DFT results

[WC] Mg2HgSe2Te in Cm: calculated Eg (direct) = 1.171 eV
[BLYP] orthorhombic CaZrO3 in Pnma: calculated Eg (direct) = 4.116 eV
[DFT (r2SCAN)] BaGa2PbO6 in R-3: calculated Eg (direct) = 2.868 eV
[HSEsol] C18H14O2Se2 in P-1, pressure: 1 GPa: calculated Eg (direct) = 1.374 eV